RPBE ΔSCF on r2SCAN+rVV10 geometries run on adsorbate-free Cu(111), surface Cu atom (bonded to 9 Cu, and to P of the adsorbate; 0.1 Å above the adsorbate-free surface's top heavy atom) beside reacted PCl3 (split into P (on Cu) and 3 × Cl (on Cu)), coverage 1.14 per nm² (remark: its lab check passed, but had no case like this; other products may be lower) finished: binding energy of the Cu 2p3/2 photoemission line (zero at the Fermi level, calibrated using one measured line) = 932.71 eV, Cu 2p3/2 BE shift from the substrate signal = -0.10 eV